## spinel Cu2GeO4 (space group I41/amd)
an independent-particle absorption spectrum (r2SCAN+U) results
theoretical maximum solar cell efficiency for a film 100 nm thick: 10.9 %

## V2O3 (space group Ibca)
an independent-particle absorption spectrum (r2SCAN+U) results
theoretical maximum solar cell efficiency for a film 100 nm thick: 15.4 %